Simulation summary

| formula | space group | functional | resistivity times mean free path along worst axis [×10⁻¹⁶ Ω m²] |
|---|---|---|---|
| rhombohedral Mg$_{12}$Ga$_{6}$Al | R$\bar{3}$ | r2SCAN | 15.3 |
| NbZnGa | P4/nmm | r2SCAN | 39.3 |
| tetragonal CaAl$_{4}$ | I4/mmm | r2SCAN | 39.3 |
| hexagonal CaAg$_{3}$Zn$_{2}$ | P6$_{3}$/mmc | r2SCAN | 14.4 |
| monoclinic Ta$_{2}$V$_{2}$C$_{3}$ | C2/m | r2SCAN | 14.7 |
| orthorhombic Mg$_{5}$Ni$_{6}$Si | Immm | r2SCAN | 10.9 |
| tetragonal DyCu4Al8 | I4/mmm | r2SCAN | 18.2 |
| tetragonal Mg$_{2}$IrPt | P4/mmm | r2SCAN | 14.9 |